First-principles data

formula	case	method	remark	energy of adsorption, negative when adsorption is favorable [eV]
SiMe2Cl2 adsorbed on TiN(111), with a full layer of NH in the places of the next N	intact molecule, surface coverage 1.08 nm^-2	vdW-DF2	not checked against measurements; an idealized termination	-0.43
H2O2/monoclinic HfO2(-111) adsorption system, bare surface	intact molecule, surface coverage 0.76 nm^-2	HSE06-D3//r²SCAN+rVV10	at best metastable, as a reacted form is lower in r2SCAN+rVV10	-1.46